## a free-standing (110) film of 8 cation layers cut from polar orthorhombic (Pca21) Hf0.5Zr0.5O2, polar axis c, Hf and Zr in alternate planes, with 1 HCl taken up on each face per 37 Å² cell
r²SCAN+rVV10 results
remark: not checked against measurements; sensitive to the arrangement of H
absolute vacuum-level difference between the two surfaces: 0.00 eV
ionisation potential shift relative to the clean slab (measured from the bulk valence band maximum, averaged over the two faces): 1.96 eV

## substrate-free ZrO2 film 5 cation layers thick, cut parallel to the (-111) plane of the monoclinic P21/c crystal, 2 H2O(ads) per side per cell, cell area 44 Å²
r²SCAN on r²SCAN+rVV10 geometries results
remark: not checked against measurements; sensitive to the arrangement of H
absolute vacuum-level difference between the two surfaces: 0.00 eV

## substrate-free HfO2 film 2 cation layers thick, cut parallel to the (111) plane of the monoclinic P21/c crystal, 4 H2O(ads) per side per cell, cell area 49 Å²
LDA on r²SCAN+rVV10 geometries results
remark: not checked against measurements; sensitive to the arrangement of H
absolute vacuum-level difference between the two surfaces: 0.01 eV